First-principles data

Within HSE06, trigonal Ag8Al7BO16 [No. 164] is found to have a total magnetic moment per atom of 0.00 μ_B/atom.